DFT results

IrO₂ [Pa3̄] was studied in optB86b-vdW, where its N(E) within ~0.4 eV of EF equals 0.622 states/eV per atom. Pt₂GdSi₂ [P4/nmm] was studied in optB88-vdW+U, where its N(E) within ~0.4 eV of EF equals 0.448 states/eV per atom, its spin polarization near the Fermi level equals -0.54 % and its maximum local spin moment equals 6.907 μ_B. Within v2-sregTM, W₂Nb₂S₅Te₃ [Pm] is found to have a N(E) within ~0.4 eV of EF of 0.440 states/eV per atom. The neutral O interstitial in InZr₂ScN [P4/mmm] (supercell size: 30 atoms) was studied in OFR2, where its N(E) within ~0.4 eV of EF equals 0.603 states/eV per atom.